Computed values

Task: estimate the PBEsol result for a neutral Sb vacancy (site 2 of 2) in In3GaSb4 (space group C2) (24-atom cell).
Answer: DOS within ~0.4 eV of EF 0.433 states/eV per atom